DFT results

r2SCAN predicts that a neutral V_N center in LTON [No. 24] (at the N-rich extreme) has a formation energy E_f of 2.98 eV.

r2SCAN gives a neutral V_Lu center in LuInO3 [No. 185] (at the Lu-rich extreme) a formation energy E_f of 13.89 eV.

r2SCAN predicts that a neutral v_O center in zircon-type lutetium vanadate [No. 141] (at the O-rich extreme) has a formation energy E_f of 5.67 eV.

r2SCAN+U gives a neutral V_Mn center in manganese(II) chromite [No. 227] (at the Mn-rich extreme) a formation energy E_f of 5.38 eV.

r2SCAN gives a neutral V_Zn center in half-Heusler lithium zinc phosphide (at the Zn-rich extreme) a formation energy E_f of 2.15 eV.

r2SCAN+rVV10 gives a neutral V_Ag center in AgSbS [No. 62] (at the Ag-rich extreme) a formation energy E_f of 0.23 eV.

HSE06 gives a neutral O vacancy in Ag2TiTeO6 [R3] (O-rich) a formation energy E_f of 2.06 eV.

r2SCAN predicts that a neutral V_N center in AcGaN [No. 129] (at the N-rich extreme) has a formation energy E_f of 2.81 eV.

r2SCAN gives a neutral V_Co center in D019 Co3Pt (at the Co-rich extreme) a formation energy E_f of 1.77 eV.

r2SCAN+rVV10 predicts that a neutral V_O center in PbTi2O6 [No. 12] (at the O-rich extreme) has a formation energy E_f of 1.49 eV.

r2SCAN predicts that a neutral V_O center in Bi10Mo3O24 [No. 5] (at the O-rich extreme) has a formation energy E_f of 3.37 eV.

r2SCAN+rVV10 predicts that a neutral V_Te center in BiSbTe2 [No. 156] (at the Te-rich extreme) has a formation energy E_f of 1.53 eV.